Computed values

At the LAK level, cubic Bi₂CdGa (Fm-3m) shows a formation energy from the elements of 0.28 eV atom⁻¹.